GdNHBr (P63mc) was studied in r2SCAN+rVV10, where its electric field gradient (EFG) V$_{zz}$ at gadolinium nuclei equals 33.3 ×10²¹ V/m², its gadolinium electric field gradient (EFG) asymmetry parameter equals 0.00, its size of the Gd NMR quadrupolar coupling C$_Q$ equals 1021 MHz, its highest Gd NQR frequency equals 511 MHz, its electric field gradient (EFG) V$_{zz}$ at nitrogen nuclei equals 4.23 ×10²¹ V/m² and its nitrogen electric field gradient (EFG) asymmetry parameter equals 0.01.
Within r2SCAN, Y4PtSeS2 (P2/m) is found to have an electric field gradient (EFG) V$_{zz}$ at selenium nuclei of 3.73 ×10²¹ V/m² and a selenium electric field gradient (EFG) asymmetry parameter of 0.52.